1. orthorhombic Ag$_5$Sb$_3$ (space group Cmmm), 121Sb Mössbauer effect: r²SCAN mean IS (vs. InSb) -3.07 mm/s
2. monoclinic RbK₃Au₂Sb₂ (space group Pm), 121Sb Mössbauer parameters: r2SCAN+rVV10 mean IS (vs. InSb) 1.03 mm/s